r2SCAN gives La2Mo3O12 [P-421m] a formation energy of -2.7 eV atom⁻¹. Experiment gives La2Mo3O12 (monoclinic, C2/c) a formation enthalpy of -4324 kJ/mol. r2SCAN predicts that TaRh4 [I4/m] has a formation energy of -0.4 eV atom⁻¹.